Calculated properties

dielectric-dependent range-separated hybrid r²SCAN run on Pb on Ga's site in free-standing monolayer GaSe (remark: such values missed their lab check) finished: (0/1+) donor level above the valence band = 1.84 eV, (0/1+) donor level below the conduction band = 1.90 eV, Fermi-level position of the +1/0 charge-state transition, with the vacuum level as zero = -4.95 eV, (1-/0) acceptor level above the valence band = 2.49 eV, (1-/0) acceptor level below the conduction band = 1.25 eV, Fermi-level position of the 0/-1 charge-state transition, with the vacuum level as zero = -4.30 eV
r2SCAN run on bixbyite Y2O3, Si dopant on an Y site, Y site type: 6 × O at mean 2.28 Å, spin polarization 1 μB at q = +2 and 0 μB at q = +1 (remark: this method missed its lab check) finished: (1+/2+) double donor level above the valence band = 0.03 eV, (1+/2+) double donor level below the conduction band = 4.64 eV